First-principles data

rev-vdW-DF2 predicts that Al(acac)(CH₃)₂(a) = Al(acac)(CH₃)(a) + CH₃(a) on Pt(111) (acac: acetylacetonate) (remark: this method missed its lab check) has a transition-state energy relative to the gas-phase reactant of -1.47 eV. rev-vdW-DF2 predicts that the reaction HCOOH* → COOH* + H* on Ir(211) precovered with 1.6 acac per nm² (1.82 nm² cell, acac: acetylacetonate) (remark: this method missed its lab check on clean surfaces' barriers; the layer has a lower arrangement that the search missed; counts from the reactant's rearranged layer; the top may be too high, as its layer is in a higher form than the reactant's; the search may have missed a lower arrangement of the layer; any barrier to entering the layer is left out) has a transition-state energy relative to the gas-phase reactant of -0.74 eV.